## α-sodium disulfide
r²SCAN results
remark: doubtful: it includes the strain energy of another functional's geometry
formation energy: -1.0 eV/atom
experiment: formation enthalpy -94.9 kcal/mol for Na2S2, or -1.03 eV/atom (298 K)

## monoclinic zirconium tin telluride ZrSnTe4 (space group No. 10)
PBE+D3(BJ) results
mean spacing of the layers: 6.345 Å